Simulation summary

reaction 2 WOF4(g) + B2H6(g) → W(s) + WO2F2(g) + 2 BF3(g) + 3 H2(g)
functional: CCSD(T) with measured sublimation enthalpies
reaction enthalpy ΔH at T = 298 K: -4.22 eV

the reaction TiI4(g) + 7/3 SiH3CH3(g) → TiSi(s) + 4/3 SiI3CH3(g) + 3 H2(g) + CH4(g)
functional: ωB97M(2) with measured sublimation enthalpies and rev-vdW-DF2's formation energy of the solid
remark: the same calculation in ωB97M-V missed its lab check
reaction enthalpy ΔH at T = 298 K: -0.67 eV

the reaction Ru(acac)2(CO)2(g) + 11/6 SiH3Cl(g) → RuSi(s) + 1/6 SiHCl3(g) + 2 CH3CHO(g) + 4/3 CH3CCH(g) + 2/3 SiCl2(g) + 4 CO(g) + 3 H2(g), acac: acetylacetonate
functional: CCSD(T) with measured sublimation enthalpies and rev-vdW-DF2's formation energy of the solid
reaction enthalpy ΔH at T = 298 K: 5.23 eV

reaction Ni(CH2CHCH2)Cp(g) + 77/10 O2(g) → Ni(s) + 37/5 CO2(g) + 3/5 CO(g) + 5 H2(g)
functional: ωB97M(2) with measured sublimation enthalpies
remark: the same calculation in ωB97M-V missed its lab check
reaction enthalpy ΔH at T = 298 K: -31.46 eV

the reaction Ru(Me-amd)2(CO)2(g) + 17/3 O3(g) → Ru(s) + 6 CO2(g) + 4 HCN(g) + 7 H2O(g), Me-amd: N,N'-dimethylacetamidinate
functional: ωB97M(2) with measured sublimation enthalpies
remark: the same calculation in ωB97M-V missed its lab check
reaction enthalpy ΔH at T = 298 K: -43.12 eV

reaction Ir(cod)Cp(g) + 1/2 CH3OH(g) → Ir(s) + cod(g) + CpH(g) + 1/2 HCHO(g), cod: 1,5-cyclooctadiene
functional: ωB97M(2) with measured sublimation enthalpies
remark: the same calculation in ωB97M-V missed its lab check
reaction enthalpy ΔH at T = 298 K: 1.51 eV

reaction Ni(iPr-dad)2(g) + 2 SiH3CH3(g) → NiSi2(s) + 2 iPr-dad(g) + C2H2(g) + 5 H2(g), iPr-dad: 1,4-diisopropyl-1,4-diazabutadiene
functional: ωB97M-V with measured sublimation enthalpies and rev-vdW-DF2's formation energy of the solid
remark: this method missed its lab check
reaction enthalpy ΔH at T = 298 K: 2.53 eV

the reaction Ru(Me-amd)2(CO)2(g) + 6 AlH3(N(CH3)3)(g) → RuAl6(s) + 6 N(CH3)3(g) + 4 HCN(g) + 2 CO(g) + 8 H2(g) + 4 CH4(g), Me-amd: N,N'-dimethylacetamidinate
functional: CCSD(T) with measured sublimation enthalpies and rev-vdW-DF2's formation energy of the solid
reaction enthalpy ΔH at T = 298 K: 1.19 eV

reaction Mo((CH3)3CN)2(N(CH3)2)2(g) + 8 O3(g) → Mo(s) + 12 CO2(g) + 15 H2(g) + 2 N2(g)
functional: ωB97M(2) with measured sublimation enthalpies
remark: the same calculation in ωB97M-V missed its lab check
reaction enthalpy ΔH at T = 298 K: -61.44 eV

overall reaction W(C$_6$H$_6$)$_2$(g) + 2 SiH$_3$CH$_3$(g) = WSi$_2$(s) + 7 C$_2$H$_2$(g) + 5 H$_2$(g)
functional: CCSD(T) with measured sublimation enthalpies and rev-vdW-DF2's formation energy of the solid
reaction enthalpy ΔH at T = 298 K: 12.32 eV

reaction MoF$_5$(gas) + 13/2 Si$_2$Cl$_6$(gas) ⟶ MoSi$_2$(solid) + 39/4 SiCl$_4$(gas) + 5/4 SiF$_4$(gas)
functional: ωB97M(2) with measured sublimation enthalpies and rev-vdW-DF2's formation energy of the solid
remark: the same calculation in ωB97M-V missed its lab check
reaction enthalpy ΔH at T = 298 K: -9.77 eV